DFT-r2SCAN gives cubic ZnIr2Ti [Fm-3m, no. 225] a volume of 14 Å³/atom.

DFT-r2SCAN predicts that tetragonal Mn17Ge3As4 [P4mm, no. 99] has a calculated density of 6.45 g/cc, a ΔE vs. competing phases of 59 meV per atom, a cohesive energy per atom of 3.45 eV/atom and a density of states at the Fermi energy of 0.54 per eV per atom.